Calculated properties

triclinic Be8Cd8P31SbSn16 (#1), (101) face by DFT-r2SCAN → specific surface energy 0.81 J m⁻²
layered perovskite Ca3O7Ti2, (110) face by DFT-r2SCAN → specific surface energy 1.08 J m⁻²
monoclinic Cu2HgSSe3Sn (#8), (110) face by r2SCAN+rVV10 → specific surface energy 0.52 J m⁻²
orthorhombic Ba3Bi4Pt4 (#71), (017) face by DFT-r2SCAN → specific surface energy 0.47 J m⁻²
hexagonal NiV3Zr2 (#194), (10-12) face by DFT-r2SCAN → specific surface energy 2.27 J m⁻²
Y2Te2S (Fddd), (100) surface by r2SCAN+rVV10 → specific surface energy 0.53 J m⁻²
Ti6Ni7Ga16 (Fm-3m), (111) surface, no spin by r2SCAN+rVV10 → specific surface energy 1.71 J m⁻²
monoclinic Ba2O8Ti3 (#12), (111) face by DFT-r2SCAN → specific surface energy 0.57 J m⁻²
cubic GaLi2Pt (#216), (210) face by DFT-r2SCAN → specific surface energy 1.09 J m⁻²
monoclinic H2NaP (#15), (100) face by r2SCAN+rVV10 → specific surface energy 0.21 J m⁻²
orthorhombic PdTmY (#62), (012) face by DFT-r2SCAN → specific surface energy 1.23 J m⁻²
Cr3Al2B2 (Cmmm), (111) surface, no spin by DFT-r2SCAN → specific surface energy 2.30 J m⁻²